Computed values

Q: What does r2SCAN+rVV10 give for NbNi2Al5 (114) [I4/mmm] (NSP calculation)?
A: The work function is 4.7 eV.

Task: estimate the r2SCAN+rVV10 result for ZnSiBi2 (001) [P-4m2].
Answer: work function 3.9 eV

Q: What does DFT (r2SCAN) give for YHfCoAs2 (10-10) [P63mc] (NSP calculation)?
A: The work function is 4.1 eV.

Task: estimate the DFT (r2SCAN) result for Ti4AlBN2 (10-10) [P63/mmc].
Answer: work function 4.0 eV

Experimentally, TiSi2 (Fddd) has a work function of 4 eV (approximate mid-value of reported values).
Q: What does DFT (r2SCAN) give for C40 titanium disilicide (0001) [P6222]?
A: The work function is 3.8 eV.

Q: What does DFT (r2SCAN) give for the (110) surface of Nb5In [Cmmm]?
A: The work function is 4.2 eV.

Task: estimate the DFT (r2SCAN) result for the (21-30) surface of NiAs-type PtSn [P63/mmc].
Answer: work function 4.6 eV

Task: estimate the DFT (r2SCAN) result for the (10-14) surface of Zr2TaC [R-3m].
Answer: work function 3.5 eV

Q: What does r2SCAN+rVV10 give for KBa4O5 (010) [Immm]?
A: The work function is 3.5 eV.

Q: What does r2SCAN+rVV10 give for Sc3BiO (111) [Pm-3m]?
A: The work function is 3.8 eV.

Task: estimate the DFT (r2SCAN) result for Sc3ZrN3 (102) [C2/m].
Answer: work function 2.4 eV

Q: What does DFT (r2SCAN) give for B2 ZrIr (110)?
A: The work function is 3.8 eV.

Q: What does r2SCAN+rVV10 give for the (104) surface of V5Ru2Os [I4/mmm]?
A: The work function is 4.2 eV.

Q: What does DFT (r2SCAN) give for a (213) slab of YPd2B2C (yttrium palladium borocarbide) [I4/mmm]?
A: The work function is 3.8 eV.

Task: estimate the DFT (r2SCAN) result for HfZr2C2 (010) [C2/m].
Answer: work function 3.0 eV

Q: What does r2SCAN+rVV10 give for Sn6S5 (11-1) [C2/m]?
A: The work function is 3.9 eV.

Task: estimate the DFT (r2SCAN) result for cubic SrNbO3 (100).
Answer: work function 2.5 eV

Task: estimate the DFT (r2SCAN) result for Y6In2N (111) [Fm-3m].
Answer: work function 3.6 eV

Q: What does DFT (r2SCAN) give for Li8SrAl4 (111) [I4/mmm]?
A: The work function is 3.1 eV.

Q: What does DFT (r2SCAN) give for NbNi5Cu2 (112) [I4/mmm] (NSP calculation)?
A: The work function is 4.6 eV.

Q: What does DFT (r2SCAN) give for a (210) slab of naquite (iron monosilicide)?
A: The work function is 4.7 eV.

Q: What does DFT (r2SCAN) give for AuCu3-type YbTl3 (111)?
A: The work function is 3.6 eV.

Task: estimate the DFT (r2SCAN) result for the (10-10) surface of Ta5Al3B [P63/mcm].
Answer: work function 4.6 eV

Task: estimate the DFT (r2SCAN) result for ZrOsSi (101) [Pnma].
Answer: work function 3.6 eV